Calculated properties

marcasite-type RuP2(010) slab (Pnnm), slab thickness = 11.7 Å by PBE -> E_vac − E_VBM 5.42 eV
ordered GaP0.4As0.6(010) slab (Cm), slab thickness = 5.9 Å by HSE06@PBE -> E_vac − E_VBM 5.50 eV